DFT results

With r2SCAN, we obtain for the LaN5Si3(1 0 0) surface [P2_12_12_1] (La (out of La2Si6) termination above N (out of 3 N), N, 2 N (out of 3 N), N, LaSi6 (out of La2Si6) and N, from the bulk band edges) an ionization energy of 4.48 eV.
With HSE06, we obtain for gold-site iron (Fe_Au) in Au2O3 [Fdd2] a transition level above valence band (+1/0) of 0.32 eV and a transition level below conduction band (+1/0) of 2.19 eV.